When an O atom (bonded to 1 In, 1 Ga and 1 Zn; 2.71 Å from the defect) at an O vacancy holding two H (charge 0; as two H on metals; the missing O was bonded to 3 Zn; nearest metals Zn at 1.6 Å, Zn at 2.1 Å, Zn at 2.3 Å, Zn at 3.1 Å and In at 3.7 Å) in amorphous phase of InGaZnO4 (270 K/ps quench) is calculated with HSE06 on r2SCAN geometries (remark: such values missed their lab check; a learned potential made the glass), the electric quadrupole coupling constant C_Q of the O-17 nucleus is 3.84 MHz.